WC predicts that the (10-10) surface of trigonal Ru-Ir compound RuIr (space group P-3m1) (9.4 Å thick film) has a work function of 5.24 eV. BEEF-vdW gives a Hf_Ta center (site 2 of 3) in tetragonal Ti-Ta-Mo compound TiTa3Mo4 (space group P4/mmm) (1-in-12 replacement) a ΔE_sub of 0.54 eV. GGA-PBEsol predicts that tetragonal ordered Hf3In0.75Ga0.25 (space group P4/mmm) has a density of states within about 0.4 eV of the Fermi energy of 0.796 states/eV per atom. GGA-PBEsol gives S substituting for O (site 7 of 8) in HfTiGe2O8 (space group Pm) (1 in 32) (remark: doubtful: the cells may differ in a second way, such as a distortion that only some of them made, so their differences needn't come from the stated change) a ΔE_sub of 2.68 eV. MACE-MPA-0 (machine-learned potential) predicts that the (11-20) surface of rhombohedral sodium mercury phosphide (Na4HgP2) (space group R-3m) (12.4 Å thick film) has a surface energy per unit area of 0.43 J m⁻². HSE06 hybrid DFT gives a neutral As-on-In antisite (next to 1 As and 3 P) in In2GaP2As (space group Cm) (36-atom cell, from the pure elements) (remark: doubtful: it includes the strain energy of another functional's geometry) a ΔE_f of 2.35 eV. EAM (force field) gives MgZr2Pt (space group P4mm) (remark: without LO-TO splitting) a highest optical phonon frequency at Γ of 289 cm^-1. SevenNet-l3i5 (machine-learned potential) predicts that Hf7ZrC4S2O2 (space group Pm) has a Hill shear modulus of 71.00 GPa, a Hill-averaged Young's modulus of 189.1 GPa, an ω_max(Γ) of the simulation cell of 619.0 cm^-1, an alloy formation enthalpy from the R-3m parent compounds Zr4C2SO and Hf4C2SO of 0.446 meV/atom, a ν (Hill average) of 0.332 and a v_L (polycrystal) of 5.024 km s⁻¹. r²SCAN+SOC predicts that the (101) surface of tetragonal Ag-Cu compound AgCu2 (space group I4/mmm) (10.6 Å thick film) (remark: doubtful: it includes the strain energy of another functional's geometry) has a surface energy per unit area of 1.38 J m⁻². r²SCAN+rVV10 gives a Re_In center (3-fold site) in rhombohedral indium selenide (In3Se4) (space group R-3m) (1-in-12 replacement) a density of states within about 0.4 eV of the Fermi energy of 0.203 states/eV per atom, a spin polarization ratio near the Fermi energy of -36.63 %, a total spin moment per cell of 1.88 μ_B and a largest atomic spin magnetic moment of 1.662 μ_B. r²SCAN+D3(BJ) gives a neutral S_Te center (site 2 of 3) in trigonal Nb2W2S5Te3 (space group P3m1) (simulation box of 36 atoms) a density of states within about 0.4 eV of the Fermi energy of 0.426 states/eV per atom. PBEsol+SOC predicts that cubic Pu-Ru compound PuRu (space group Pm-3m) (remark: doubtful) has a magnetic moment per atom of 1.94 μB/atom. GGA-PBEsol gives orthorhombic copper titanium germanide (CuTiGe) (space group Pnma) a density of states within about 0.4 eV of the Fermi energy of 0.626 states/eV per atom. HISS+SOC predicts that the (100) surface of monoclinic scandium gallium aluminum nitride (Sc2Ga3AlN6) (space group C2/m) (4.5 Å thick film) (remark: doubtful: it includes the strain energy of another functional's geometry) has a surface energy per unit area of 2.66 J m⁻². r2SCAN meta-GGA predicts that a (101) film of Rh5Zn (about 10 Å thick ({331} on the underlying cubic axes), with Ir for the outermost Rh) has a density of states within about 0.2 eV of the Fermi energy of 1.238 states/eV per atom. WC predicts that a neutral V_S center (site 2 of 2) in tetragonal BaSrCu2S2F2 (space group P4mm) (vs. pure elements, 32 atoms/cell) (remark: doubtful: it includes the strain energy of another functional's geometry) has a ΔE_f of 3.84 eV.